First-principles data

According to SevenNet-l3i5 (machine-learned potential), rhombohedral Ag2ScNaCl6 (R3, No. 146) has a K0 of 26 GPa.
At the r²SCAN+rVV10 level, GeTeSe (P-3m1) shows a ΔHf of 0.0 eV atom⁻¹.
According to SevenNet-0 (machine-learned potential), rhombohedral RuIr3Se8 (R-3, No. 148) has a volume of 19 A^3/atom.
According to r2SCAN, rhombohedral Pt2Co7Y3 (R-3m, No. 166) has an a of 5.059 Å, a lattice parameter c of 25.24 Å, a mass per unit volume of 9.522 g/cc and a mean nearest-neighbor separation of 2.584 Å.